Simulation summary

At the PBEsol level, GaY3Se2 (Immm, orthorhombic) ((001) biaxial strain, ε = +1%) shows a density of states within about 0.2 eV of the Fermi energy of 0.237 states/eV per atom, an E(ε) − E(0) of 2.011 meV atom⁻¹ and a mean in-plane stress σ_∥ (positive = tensile) of 1.352 GPa.
According to PBEsol+SOC, HfNi2B2 (I4/mmm) has a density of states within about 0.2 eV of the Fermi energy of 0.537 states/eV per atom.
At the r2SCAN level, AlCoTi (I4mm, tetragonal) (ε = -1.5% along [001], all other strain components zero) shows a density of states within about 0.2 eV of the Fermi energy of 0.920 states/eV per atom, an average Fermi velocity of 2.198 10⁵ m/s, a free-carrier plasma energy averaged over all directions of 3.370 eV, an ω_p (basal plane) of 3.270 eV, a c-axis Drude plasma frequency of 3.562 eV and a product of resistivity and electron mean free path, averaged over directions of 12.85 10⁻¹⁶ Ω m².
According to r2SCAN+SOC, Lu2AsBi (R-3m, rhombohedral) has a density of states within about 0.2 eV of the Fermi energy of 0.155 states/eV per atom and an average Fermi velocity of 7.003 10⁵ m/s.
At the HISS level, HfNbCS (P-6m2) shows a density of states within about 0.2 eV of the Fermi energy of 0.268 states/eV per atom.
According to rVV10, Ti2SSeTe2 (P3m1, trigonal) ((0001) biaxial strain, ε = -3.6%) has a density of states within about 0.2 eV of the Fermi energy of 0.511 states/eV per atom, an E(ε) − E(0) of 23.00 meV atom⁻¹ and a mean in-plane stress σ_∥ (positive = tensile) of -4.251 GPa.
At the LDA level, ordered In0.5Ga0.5Te (P4/mmm, tetragonal) (P = 6 GPa) shows a density of states within about 0.2 eV of the Fermi energy of 0.425 states/eV per atom.
According to HSE06, InZnAgMn (P4mm, tetragonal) (uniaxial strain ∥ [110]: -1.5%) (remark: doubtful: it relaxed to a cell whose proportions differ from the given one's by over 8%) has a density of states within about 0.2 eV of the Fermi energy of 0.284 states/eV per atom, a spin polarisation of the electronic states near the Fermi level of -15.42 %, a maximum spin magnetic moment on a single atom of 4.275 Bohr magnetons, an E(ε) − E(0) of 1.067 meV atom⁻¹ and a σ (uniaxial, tension positive) of -1.235 GPa.
At the WC level, AgRh2Ru3 (P3m1, trigonal) shows a density of states within about 0.2 eV of the Fermi energy of 1.094 states/eV per atom.
At the HSE06 level, CuCdSb2 (Amm2, orthorhombic) (lattice fixed to that of AuCuSb2) shows a density of states within about 0.2 eV of the Fermi energy of 0.267 states/eV per atom and an average Fermi velocity of 12.29 10⁵ m/s.
According to PBEsol, RuIr3 (P4/mmm, tetragonal) has a density of states within about 0.2 eV of the Fermi energy of 0.900 states/eV per atom, an average Fermi velocity of 6.414 10⁵ m/s, a free-carrier plasma energy averaged over all directions of 9.906 eV, an ω_p (basal plane) of 10.06 eV, a c-axis Drude plasma frequency of 9.592 eV and a product of resistivity and electron mean free path, averaged over directions of 4.003 10⁻¹⁶ Ω m².
At the HSE06 level, ordered Sn0.3Si0.7 (I-4m2, tetragonal) (uniaxial strain ∥ [110]: -3%) (remark: doubtful: the average over energy may be far from the value at the Fermi level itself, and can even change the other way) shows a density of states within about 0.2 eV of the Fermi energy of 0.066 states/eV per atom.
According to LDA, InAuSe2 (R-3m, rhombohedral) has a density of states within about 0.2 eV of the Fermi energy of 0.127 states/eV per atom.
According to LDA, InTi2N MAX phase has a density of states within about 0.2 eV of the Fermi energy of 0.562 states/eV per atom.
At the HSE06 level, ZnIrBa2N (P4/mmm, tetragonal) shows a density of states within about 0.2 eV of the Fermi energy of 0.423 states/eV per atom.
According to PBEsol, PtPdAgZn (Pmmm) has a density of states within about 0.2 eV of the Fermi energy of 0.415 states/eV per atom, an average Fermi velocity of 6.330 10⁵ m/s, a G_H of 54.69 GPa, a Hill Young's modulus E_H of 148.9 GPa, a free-carrier plasma energy averaged over all directions of 6.458 eV and a product of resistivity and electron mean free path, averaged over directions of 9.823 10⁻¹⁶ Ω m².
At the LDA+SOC level, Ir2Ru (I4/mmm, tetragonal) (lattice fixed to that of RuPt2) shows a density of states within about 0.2 eV of the Fermi energy of 0.942 states/eV per atom and an average Fermi velocity of 5.502 10⁵ m/s.
According to rev-vdW-DF2, Al5N3As2 (R3m, rhombohedral) (lattice fixed to that of Ga5N3As2) has a density of states within about 0.2 eV of the Fermi energy of 0.146 states/eV per atom.
At the AM05 level, Ti4C2SnP (P-6m2, hexagonal) shows a density of states within about 0.2 eV of the Fermi energy of 0.338 states/eV per atom.
According to M06-SX, SbCu (P63/mmc, hexagonal) has a density of states within about 0.2 eV of the Fermi energy of 0.268 states/eV per atom and an average Fermi velocity of 10.41 10⁵ m/s.
According to SCAN, W4HfSc (F-43m, cubic) has a density of states within about 0.2 eV of the Fermi energy of 0.639 states/eV per atom.
At the PBEsol level, GaCoS (Pmn21, orthorhombic) shows a density of states within about 0.2 eV of the Fermi energy of 0.380 states/eV per atom, a G_H of 71.27 GPa, a Hill Young's modulus E_H of 180.2 GPa, a ν (Hill average) of 0.265, an isotropic aggregate V_P of 5.881 km/s and an aggregate shear-wave velocity V_S of 3.328 km/s.
According to r2SCAN, Pd3Pt5 (R-3m, rhombohedral) has a density of states within about 0.2 eV of the Fermi energy of 1.730 states/eV per atom.
At the LDA level, CuNi2PdSc4 (R-3m, rhombohedral) ([0001], [1-100] shear strain component = +4.5%) shows a density of states within about 0.2 eV of the Fermi energy of 0.700 states/eV per atom.
At the rSCAN level, Zn2BaAs2 (P4/mmm, tetragonal) (remark: doubtful) shows a density of states within about 0.2 eV of the Fermi energy of 0.251 states/eV per atom.
At the LDA level, ordered Ta2.5Nb0.5C2 (P4/m, tetragonal) (P = 1.5 GPa) shows a density of states within about 0.2 eV of the Fermi energy of 0.423 states/eV per atom.
At the HSE06 level, Nb2TaZr (Fm-3m, cubic) shows a density of states within about 0.2 eV of the Fermi energy of 1.274 states/eV per atom and an average Fermi velocity of 5.550 10⁵ m/s.
According to HSE03, CrB-type tantalum monoboride has a density of states within about 0.2 eV of the Fermi energy of 0.196 states/eV per atom and an average Fermi velocity of 7.057 10⁵ m/s.
At the HSE06 level, CdNaRbF6 (P312, trigonal) ([11-20], [0001] shear strain component = +3%) (remark: doubtful: the cell isn't fully relaxed) shows a density of states within about 0.2 eV of the Fermi energy of 1.170 states/eV per atom, an E(ε) − E(0) of 0.136 meV atom⁻¹ and a shear stress τ of 0.544 GPa.
According to BEEF-vdW, TaPbF6 (R-3, rhombohedral) has a density of states within about 0.2 eV of the Fermi energy of 0.493 states/eV per atom.
According to vdW-DF, TiPtCuZn (I-4m2) has a density of states within about 0.2 eV of the Fermi energy of 0.832 states/eV per atom and an average Fermi velocity of 2.954 10⁵ m/s.
At the r2SCAN level, SnPtPd2 (P4/mmm, tetragonal) shows a density of states within about 0.2 eV of the Fermi energy of 0.223 states/eV per atom and an average Fermi velocity of 3.050 10⁵ m/s.